We ran DFT-HSE06 on a gold atom occupying a tungsten lattice site in 2H-WS2 (atoms exchanged with reservoirs of the pure elements) (remark: a hybrid suits this metal reservoir poorly; not checked against measurements) and found that its formation energy with Fermi level in mid gap is 7.16 eV, its most stable charge with Fermi level in mid gap is -1 e, its formation energy with Fermi level at valence band top (charge 0) is 7.46 eV and its formation energy with Fermi level at valence band top (charge -1) is 7.96 eV.
We ran RPBE + defect scattering theory on PdSi (space group #62) (remark: not checked against measurements; this defect holds the excess only below a site fraction of about 5e-03 at 400 °C) and found that its residual resistivity per at.% of excess Si (dilute limit, with Pd vacancy as the compensating defect) is 35.6 μΩ cm.
When the O-atom transfer Ni(PF3)3(g) + N2O(g) → NiO(PF3)3(g) + N2(g) is calculated with ωB97X-D3(BJ) (ωB97X-V for some structures) (remark: a species has a lower, rearranged form; a species is a high-lying triplet, not what would really form), the reaction entropy at 298 K and 1 bar is 21.4 J/(mol K) and the zero-point contribution to the reaction enthalpy is -9.7 kJ/mol.
When the reaction O-H* + MoO2Cl2 → O-MoO2Cl* + HCl at a full inhibitor layer of pyridine (bound by pyridine → pyridine*; 2.1 per nm²) on amorphous SiO2 with 4.1 OH per nm² (1.45 nm² cell, gas at 10 Pa) is calculated with transition-state theory on rev-vdW-DF2//r²SCAN+rVV10 (remark: not checked against measurements; one patch of a glass that a learned potential made; the slab has a lower form; with estimated vibrations), the log10 of the net rate per site in s⁻¹, ignoring competing reactions (250 °C) is -0.6, the log10 of the net rate per site in s⁻¹, ignoring competing reactions (400 °C) is -0.5 and the log10 of the net rate per site in s⁻¹, ignoring competing reactions (550 °C) is -0.4.
We ran harmonic transition-state theory on optB88-vdW//rev-vdW-DF2 on the reaction Rh(cod)* + O* → Rh(cyclo[CH2CH2CHCHCH2CHCHCH])* + OH* on Rh(111) (cod: 1,5-cyclooctadiene) (remark: the same calculation in rev-vdW-DF2 missed its lab check on barriers) and found that its log10 of the forward rate constant in s⁻¹ (200 °C, per site at unit coverages) is 0.3, its log10 of the forward rate constant in s⁻¹ (300 °C, per site at unit coverages) is 2.5, its log10 of the forward rate constant in s⁻¹ (400 °C, per site at unit coverages) is 4.1 and its log10 of the backward rate constant in s⁻¹ (300 °C, per site at unit coverages) is 5.8.
We ran CCSD(T)//ωB97X-D3(BJ) on the reaction BH2I(g) → BH2(g) + I(g) (remark: not checked against measurements) and found that its bond dissociation energy at 0 K is 3.65 eV.
When gaseous RuCp(dmpd) (name: (cyclopentadienyl)(2,4-dimethylpentadienyl)ruthenium) is calculated with r²SCAN-D4//ωB97X-D3(BJ) (remark: not checked against measurements), the vertical ionization energy is 6.99 eV and the adiabatic ionization energy is 6.55 eV.
We ran r²SCAN+rVV10 on a two-dimensional NbOBr2 monolayer with the NbOI2-type lattice (at +4% biaxial strain, in a form with the cell's two metals shifted opposite ways, on the polar form's lattice) (remark: not checked against measurements) and found that its energy relative to the polar form is 19.77 meV per 8-atom cell.
We ran r²SCAN+rVV10 on initially bare cubic TaN(100), after replacing 2.6 N per nm² by 3 F each (surface unit cell of 0.77 nm²) (remark: r2SCAN+rVV10's magnetism here may be an artefact; the starting surface has a lower form) and found that its number of broken back bonds in the cell is 0.0.
We ran HSE06 (partly with r²SCAN force constants) + T-matrix and Boltzmann transport on a magnesium atom occupying a gallium lattice site in GaN (q = -1, defect density 1×10²⁰ cm⁻³, without phonon-carrier scattering) (remark: the same calculation in r2SCAN missed its lab check on dopants that give free carriers; the defect's scattering is probably a little low) and found that its mean phonon-defect scattering rate (1 THz) is 0.035 ns⁻¹, its mean phonon-defect scattering rate (1.5 THz) is 0.17 ns⁻¹, its mean phonon-defect scattering rate (2 THz) is 0.51 ns⁻¹, its mean phonon-defect scattering rate (3 THz) is 2.4 ns⁻¹, its mean phonon-defect scattering rate (4 THz) is 7.5 ns⁻¹ and its mean phonon-defect scattering rate (6 THz) is 33 ns⁻¹.
When a missing zinc atom adjacent to an indium atom occupying a zinc lattice site in ZnO (charge +1, spin 1, about Cs symmetry, nucleus: O with 3 Zn at 2.00 to 2.02 Å, with the most spin, mean of 2 alike) is calculated with r²SCAN on HSE06 geometries (remark: in a test radical the isotropic part was over 25% off the all-electron value), the isotropic ¹⁷O hyperfine coupling a is -35.7 MHz and the axial ¹⁷O hyperfine coupling b (A∥ = a + 2b) is -42.5 MHz.
We ran PBEsol ΔSCF on r²SCAN+rVV10 geometries on a Xe atom (bonded to Hf of the surface) of reacted XeF2 (split into Xe (on Hf) and 2 × F (on Hf)) on clean monoclinic HfO2(-111) slab (adsorbed at an areal density of 0.76/nm²) (remark: not checked against measurements; other products may be lower) and found that its core-level Xe 3d5/2 binding-energy shift (relative to Xe bonded to 2 F in gaseous XeF2) is -3.72 eV.